Simulation summary

Crystal, System, Theory, Remark, "Electronic adsorption energy ΔE_ads, exothermic negative [eV]"
CH2/Si(100)-(2×1)-H (one H bonded to each dimer atom), "coverage 0.85 per nm², intact", r²SCAN+rVV10, "not checked against measurements; at best metastable, as a reacted form is lower in r2SCAN+rVV10; a bond of the surface opens", -1.53
Sb(NMe2)3 adsorbed on α-cristobalite SiO2(101) with 4.9 single silanols per nm², "coverage 0.61 per nm², intact", r²SCAN+rVV10, "this method missed its lab check; at best metastable, as a reacted form is lower in r2SCAN+rVV10", -1.10
SiI4 on clean α-Al2O3(0001), "coverage 0.73 per nm², intact", RPBE-D3//r²SCAN+rVV10, "not checked against measurements; at best metastable, as a reacted form is lower in r2SCAN+rVV10", -1.00
"SiCl4/a-HfO2, clean amorphous surface", "coverage 0.84 per nm², intact", ωB97M-V//r²SCAN+rVV10, "not checked against measurements; one small patch, and a learned potential made the glass; at best metastable, as a reacted form is lower in r2SCAN+rVV10", -1.62